DFT results

formula & space group & functional & electron mean free path λ at 300 K (r2SCAN, with any SOC correction) [nm] & phonon-limited electrical resistivity at 300 K [μΩ·cm] & electrical resistivity of a square nanowire 8 nm wide at 300 K (r2SCAN, with any SOC correction) [μΩ·cm] & Drude relaxation time at 300 K (r2SCAN, with any spin-orbit correction) [fs] & resistivity along the most resistive direction divided by that along the least resistive (r²SCAN, any spin-orbit correction included) & minimum over directions of the phonon-limited resistivity ρ at 300 K (r2SCAN, with SOC correction if any) [μΩ·cm] \\
\hline
Hf2TaGe2 & P4/mbm & the Boltzmann equation for a metal (on r2SCAN's electron-phonon coupling, with PBEsol's spin-orbit correction) & 10.0 & 22.03 & 50.3 & 18.2 & 1.17 & 20.98 \\